First-principles data

AM05 gives Rh1 Sn2 (I4/mcm) (ε_biax = +2% in the (001) plane, all other strains zero) a DOS within ~0.2 eV of E_F of 0.405 states/eV per atom, an E(ε) − E(0) of 13.33 meV per atom and a half-trace of the in-plane stress tensor (compression negative) of 5.439 GPa.

DFT-PBEsol gives Ba2Cd6BiSb (Amm2) (on the lattice of Ba2In6BiSb) a softest optical mode frequency at q = 0 (negative if unstable) of 34.38 cm^-1.